Simulation summary

Task: estimate the r²SCAN+rVV10 with HSE06 band edges result for the chlorine vacancy (V_Cl) in TbAl₃Cl₁₂ [P3₁12, #151] (6c (0.01, 0.18, 0.51)).
Answer: no. of unpaired e⁻ (charge +1) 0.00, no. of unpaired e⁻ (charge 0) 1 and no. of unpaired e⁻ (charge -1) 0.00

Q: What does DFT-HSE06 give for a statistically disordered mixed crystal of Bi₂Te₁.₈₆₇Se₁.₁₃₃ [R3̄m, #166]?
A: The calculated electronic band gap is 0.8 eV.

Q: What does DFT-HSE06 give for the (010) surface of Cd3O2S [Cc] (ending in CdO over S, from the bulk band edges)?
A: The E_vac − E_CBM is 5.5 eV.

Task: estimate the DFT-r2SCAN result for Cu migration by the interstitial mechanism in TiO2 [I41/amd] (anatase, charge +1).
Answer: three-dimensional migration energy 0.57 eV

Task: estimate the DFT-r2SCAN result for a (0001) slab of ScAl₃C₃ [P6₃/mmc, #194] (top layer half a layer of Sc, then C, from the bulk band edges).
Answer: IP 1.8 eV

Q: What does DFT-r2SCAN give for a self-trapped electron in BeGeN2 [I-42d] (remark: no self-trapped carrier was found)?
A: The energy gain upon self-trapping is 0.00 eV.

Task: estimate the r²SCAN with HSE06 band edges result for the sulfur vacancy (V_S) in MgMo₃S₄ [P1̄, #2] (most favourable growth environment for this defect, position 2i, (x, y, z) = (0.4, 0.21, 0.14)).
Answer: formation energy (EF = Eg/2) 1.89 eV

Q: What does r²SCAN+U give for the (11-1) surface of SrNiRuO6 [C2] (ending in 0.5 O (out of 2 O) over 2 O and Ni and, on the other side, ending in 1.5 O (out of 2 O) over Ru)?
A: The average surface formation energy is 0.55 J/m^2 and the mean direction-averaged surface stress (tensile positive) is 0.5 N/m.

Task: estimate the DFT-HSE06 result for iron replacing barium (Fe_Ba) in Ba₅Se₄S [Immm, #71] (atomic position 4i: 0, 0, 0.4).
Answer: ε(4+/1+) − Ev 0.19 eV, Ec − ε(4+/1+) 2.65 eV, ε(1+/0) − Ev 0.53 eV, Ec − ε(1+/0) 2.31 eV, ε(0/1-) − Ev 2.75 eV and Ec − ε(0/1-) 0.09 eV

Q: What does r²SCAN+rVV10 give for a (100) slab of Ba₄WN₄Cl₂ [P2₁/m, #11] (top layer Ba, then N, from the bulk band edges)?
A: The IP is 3.1 eV.

Q: What does DFT-r2SCAN give for Ba₂Cu₂CrF₁₂ [P1̄, #2]?
A: The site-projected magnetic moment of Cu is 0.93 μB and the site-projected magnetic moment of Cr is -2.10 μB.

Task: estimate the r²SCAN with HSE06 band edges result for the lithium vacancy (V_Li) in monoclinic Li₃BN₂ (Wyckoff position 4e at (0.25, 0.51, 0.12)) (remark: further charges may be stable).
Answer: no. of unpaired e⁻ (charge 0) 1 and no. of unpaired e⁻ (charge -1) 0.00